Computed values

| crystal | space group | theory | DOS at the Fermi level [per eV per atom] |
|---|---|---|---|
| orthorhombic Eu-Y-Pd compound EuYPd₂ | Amm2 | DFT (r2SCAN) | 0.68 |
| rhombohedral Nb-V-Mo compound Nb₂VMo₂ | R-3m | DFT (r2SCAN) | 0.71 |
| LaCu2Ag | Cmcm | DFT (r2SCAN) | 0.47 |
| tetragonal barium palladium bismuth antimonide (Ba₂Pd₄BiSb₃) | P-4m2 | r2SCAN+rVV10 | 0.46 |
| orthorhombic neptunium zirconium phosphide (Np₃ZrP₄) | Cmmm | DFT (r2SCAN) | 0.51 |
| tetragonal Co-Nb-In compound Co₂NbIn | P4/mmm | DFT (r2SCAN) | 0.47 |
| cubic Nb-Ir compound NbIr₇ | Fm-3m | DFT (r2SCAN) | 0.77 |
| cubic Sr-Y-Ni compound SrY₁₂Ni₆ | Im-3 | DFT (r2SCAN) | 0.48 |